First-principles data

2H-CdI$_{2}$ / DFT (r2SCAN) / density 5.30 g/cm^3 / E$_{hull}$ (compound itself excluded from the hull) -79 meV per atom / cohesive energy 1.92 eV/atom; vs measured: density 5.67 g/cm³ (α (C6)), cohesive energy 126 kcal/mol (CdI2 type)